TaTiC₂ [R3̄m], +2.4% uniaxial strain along [1-100]; GGA-PBE; length of lattice vector c: 15.16 Å; calculated density: 9.644 g/cm^3; avg. NN distance r_NN: 2.201 Å; shortest Ti nearest-neighbour distance: 2.196 Å; longest Ti bond length in the first coordination shell: 2.230 Å; ⟨ε_⊥⟩: -0.485 %